DFT results

Compound & System & Functional & Remark & Trap depth E_c − E_t (−1/+1) [eV] \\
\hline
fluorine-on-oxygen substitutional defect in InGaZnO4 (amorphous, 3 K/ps cooling) & O site, original bond lengths 1.97 Å (Zn) and 2.10, 2.27, 2.45 Å (In) & DD-PBE0 & a learned potential made the glass; not checked against measurements; one site in one model; includes a lasting rearrangement of the glass & -0.11 \\